Calculated properties

We ran DFT-PBE on V2B2As (Cmmm, no. 65) and found that its net magnetic moment is 0.00 μB per atom.

We ran r2SCANh on Na2PtH4 (I4/mmm) and found that its calculated least direct gap is 3.24 eV, its density is 4.54 g/cm³ and its energy above competing phases is -38 meV/atom.

When RbTlBr3 (C2/m) is calculated with DFT-HSE06, the calculated band gap is 2.60 eV.

We ran r2SCANh on MnRuBr5 (C2/m, no. 12) and found that its band gap by r2SCANh is 1.31 eV and its excess of the least direct gap over the band gap by r2SCANh is 0.07 eV.